First-principles data

We ran LAK on r²SCAN geometries on an O atom (bonded to 1 In, 1 Ga and 2 Zn; 2.92 Å from the defect) at interstitial H (charge +1; as a hydroxyl; nearest metals Zn at 2.5 Å, In at 2.6 Å, In at 2.6 Å, In at 2.7 Å and Ga at 2.9 Å) in low-density amorphous InGaZnO4 (5.53 g/cm³) (remark: such values missed their lab check; a learned potential made the glass; the sign means little, as η is near 1) and found that its ¹⁷O quadrupole coupling C_Q (eQV_zz/h) is -2.84 MHz.